At the HISS level, the point defect O_F in a sheet of CuF3 (copper(III) fluoride) (1 in 24) (remark: doubtful) shows a valence band maximum below the vacuum level of 12.19 eV.
At the HSE06+D3 level, a two-dimensional (2D) nanosheet of ordered HfS1.5Te0.5 (C2/m) (4 layers) shows a valence band maximum below the vacuum level of 5.39 eV.
At the r2SCAN+rVV10 level, the CsAuSe3(001) surface (C2/c) (10.6 Å film) shows a valence band maximum below the vacuum level of 5.17 eV.
According to r2SCAN meta-GGA, a two-dimensional (2D) nanosheet of HfS3 (hafnium trisulfide) has a valence band maximum below the vacuum level of 6.24 eV.
According to GAM, a two-dimensional (2D) nanosheet of Ge3S2I2 (C2/m) (2 layers) has a valence band maximum below the vacuum level of 5.08 eV.
At the HSE06 hybrid DFT level, the CsTlO2(11-20) surface (R-3m) (3.5 Å film) shows a valence band maximum below the vacuum level of 4.90 eV.
At the HSE06 hybrid DFT level, the Hf2RuPdBi2(010) surface (I-42d) (4.5 Å film) shows a valence band maximum below the vacuum level of 4.17 eV.
According to DFT (PBEsol), the SrGaAlS4(100) surface (P4/nbm) (11.0 Å film) has a valence band maximum below the vacuum level of 6.39 eV.
At the HSE03 level, the In4GaNAs4(100) surface (I-4) (18.2 Å film) shows a valence band maximum below the vacuum level of 5.19 eV.
According to PBEsol+D3(BJ), a two-dimensional (2D) nanosheet of Bi2Sb4S3Te6 (Cm) (1 layer) has a valence band maximum below the vacuum level of 5.04 eV.
According to HSE06 hybrid DFT, a (010)-oriented surface of KAsF6 (potassium hexafluoroarsenate) (C2/m) (11.5 Å film) has a valence band maximum below the vacuum level of 11.24 eV.
At the DFT-LDA level, a two-dimensional (2D) nanosheet of CdSbI (P21/m) (1 layer) shows a valence band maximum below the vacuum level of 5.16 eV.